Simulation summary

Formula & Symmetry & System & Theory & Remark & Result \\
\hline
amorphous In-Ga-O with In:Ga = 1:1 & - & In atom (with a share of the trapped electrons; neighbours O at 2.05, 2.18, 2.19, 2.24 and 2.26 Å; nearest metal Ga at 2.80 Å; 2.08 Å from the defect) at an O vacancy (charge 0; the missing O was bonded to 3 In and 1 Ga; nearest metals Ga at 1.6 Å, In at 2.1 Å, In at 2.6 Å, In at 2.6 Å and Ga at 3.6 Å) & LAK ΔSCF on r2SCAN geometries & not checked against measurements; a learned potential made the glass & In 3d core-level binding energy shift relative to the In average in the defect-free film -0.42 eV \\
Ti$_{2}$CN & I4$_{1}$/amd & Sb diffusion via vacancies, ordered alloy, substitutional on the Ti site, paired with a Ti vacancy & RPBE on r2SCAN geometries & not checked against measurements & binding energy of the solute–vacancy pair (positive values mean binding) 0.42 eV \\
gaseous InCl2(NMe3) & - & name: dichloro(trimethylamine)indium & G0W0@ωB97X-D3(BJ)//ωB97X-D3(BJ) & not checked against measurements & binding energy of occupied level 1, counted from the highest, with levels of like energy grouped 7.9 eV; binding energy of occupied level 2, counted from the highest, with levels of like energy grouped 10.7 eV; binding energy of occupied level 3, counted from the highest, with levels of like energy grouped 10.7 eV; binding energy of occupied level 4, counted from the highest, with levels of like energy grouped 11.0 eV; binding energy of occupied level 5, counted from the highest, with levels of like energy grouped 11.2 eV; binding energy of occupied level 6, counted from the highest, with levels of like energy grouped 11.3 eV \\
amorphous mixed oxide of indium, gallium and zinc in the atomic proportions 1:1:2 & - & H atom (neighbours Zn at 1.72 Å (which has 3 O), In at 2.02 Å (5 O); nearest O at 2.49 and 2.64 Å) at an O vacancy with one H 4.3 Å away (charge -1; as H on metal; the missing O was bonded to 2 In and 2 Zn; the metals nearest to the vacant site are In at 1.7 Å, Zn at 1.9 Å, Zn at 2.0 Å, Zn at 2.6 Å and Zn at 3.3 Å) & HSE06 on r2SCAN geometries & such values missed their lab check, which had only other elements; a learned potential made the glass; it may ionize in a larger cell; metals trap two of the electrons, and in HSE06 such forms are almost never as stable as charge +1; includes a lasting rearrangement of the glass & ²H QCC (C_Q) 0.059 MHz; quadrupole asymmetry parameter η 0.14 \\
the aqueous cleavage of the In-P bond of InCl2(H2O)-PH2 (a cluster model of InP) by HF & - & 3 further explicit waters, etchant at 1 mol/L, a path on which the metal first binds the new group & B3LYP-D4/C-PCM & this method missed its lab check; the metal has fewer neighbors than in many solids, so may react far more easily than its film; the metal may hold too few waters; ωB97M-V's barriers on metals are below measured ones & Gibbs free energy increase at 25 °C between the two points that define the ωB97M-V barrier 60.1 kJ mol⁻¹ \\
amorphous In-Ga-O with In:Ga = 3:1 & - & O atom (bonded to 2 In and 2 Ga; 3.99 Å from the defect) at interstitial H (charge +1; as a hydroxyl; nearest metals Ga at 2.2 Å, In at 2.6 Å, In at 3.0 Å, Ga at 3.1 Å and In at 3.2 Å) & HSE06 on r2SCAN geometries & such values missed their lab check; a learned potential made the glass & ¹⁷O C_Q 2.69 MHz \\
InAl$_{3}$As$_{4}$ & P$\bar{4}$3m & substitutional K impurity at the Al site (K$_\text{Al}$), atomically ordered alloy & DD-RSH-CAM & - & trap level E$_{t}$ − E$_{v}$ (+/0) 0.38 eV; trap depth E$_{c}$ − E$_{t}$ (+/0) 1.88 eV; trap level E$_{t}$ − E$_{v}$ (0/-) 0.81 eV; trap depth E$_{c}$ − E$_{t}$ (0/-) 1.44 eV; trap level E$_{t}$ − E$_{v}$ (-/2-) 1.14 eV; trap depth E$_{c}$ − E$_{t}$ (-/2-) 1.12 eV \\
hexagonal boron nitride & - & Mg-B pair (Mg$_\text{B}$–B$_\text{N}$), at the measured lattice, charge 0, spin 1/2, about C1 symmetry, nucleus: N with 3 B at 1.44 to 1.45 Å, 3.15 Å from the atom with the most spin, mean of 2 alike & HSE & - & p-orbital spin population in the atom's PAW sphere 0.013 electrons \\
quartz (silica) & P3$_{2}$21 & Sn-P pair (Sn$_\text{Si}$–P$_\text{Si}$), charge 0, spin 1/2, about C1 symmetry, nucleus: O with 2 Si at 1.61 to 1.62 Å, 3.33 Å from the atom with the most spin & r2SCAN on HSE06 geometries & - & electric quadrupole interaction constant eQV_zz/h of O-17 -5.21 MHz; Voronoi atomic spin population ρ 0.035 electrons \\
gaseous AlMe(NMe2)2 & - & name: bis(dimethylamido)(methyl)aluminium & binary-encounter-Bethe (BEB) theory on G0W0 levels//ωB97X-D3(BJ) & not checked against measurements & Maxwellian electron-impact ionization rate coefficient at T$_{e}$ = 2 eV 8.3e-16 m³/s; Maxwellian electron-impact ionization rate coefficient at T$_{e}$ = 3 eV 5.7e-15 m³/s; Maxwellian electron-impact ionization rate coefficient at T$_{e}$ = 5 eV 3.4e-14 m³/s; Maxwellian electron-impact ionization rate coefficient at T$_{e}$ = 10 eV 1.7e-13 m³/s \\
bare Ag(111) substrate & - & ordered monolayer of the amine C4H11N (R-NH2 → RNH2*, R = butyl) & r2SCAN+rVV10 on rev-vdW-DF2 geometries & not checked against measurements; a small difference, which magnifies errors; at one density or more, not every molecule is bonded to the surface & ΔE$_{rxn}$ per additional molecule for a coverage change from 3.97 to 4.63 nm⁻² (exothermic if negative) 0.0 eV; ΔE$_{rxn}$ per additional molecule for a coverage change from 4.63 to 5.56 nm⁻² (exothermic if negative) -1.5 eV \\
C & Fd-3m & Al on C's site next to O on C's site, charge -2, C1 symmetry, atom: the defect's O, with 1 C and 1 Al as neighbours & r²SCAN & - & C-O-Al angle 123 degrees \\
an N vacancy near the interface of SiO2 on Si3N4 (model 2) & - & 2.2 Å into the amorphous Si3N4 from interface 2, at a site bonded to 3 Si & HSE & one site in one model; the defect moves or rebonds away from this site & total spin magnetic moment (q = -3) 0.00 μB; shortest Si···Si separation across the vacancy, charge state -3 2.29 Å \\
dication [Co(C$_{3}$H$_{3}$O$_{4}$)(H$_{2}$O)$_{5}$]²⁺ in water & - & octahedral, singlet, ligand bound by 1 carboxyl O, protonated at carboxyl O; ligand, in any protonation state: malonate & B3LYP-D4/C-PCM with no outer waters & - & bond distance between the cobalt centre and the carboxyl O donor atom 1.872 Å; shortest cobalt–water bond length 1.904 Å; longest Co–OH2 bond length 1.946 Å \\
Si dangling-bond defect of the N_2O≡Si type near the interface of Si$_{2}$N$_{2}$O on Si(001) & - & 3.5 Å into the amorphous Si2N2O from interface 1, total charge 0, reaction: Si• + HF → Si-F + H & HISS & one path at one site in one model; an end point may not be fully relaxed; not checked against measurements & asymptotic reaction energy (separated reactants to separated products) -0.80 eV \\
Pt_2 supported on the 0.5 ML (2×1) phase of O chemisorbed in the threefold hollows of W(110) & - & without surface reaction & r2SCAN+rVV10 & this method missed its lab check; rests on an intact structure that is metastable against reacting with the surface & energy of the heaped or upright form relative to the flat-lying form 3.20 eV \\